Calculated properties

Zr6MnPb2 in P-62m
functional: DFT-LDA
energy of formation: -0.25 eV/atom